When Cu4ScMg (F-43m) is calculated with DFT (LDA) (remark: doubtful: it includes the strain energy of another functional's geometry), the energy of formation is -0.2 eV per atom.

When a (010)-oriented surface of laurionite-type BaHOCl (slab thickness = 4.8 Å) is calculated with vdW-DF-cx (remark: doubtful: it includes the strain energy of another functional's geometry), the surface energy is 0.4 J/m².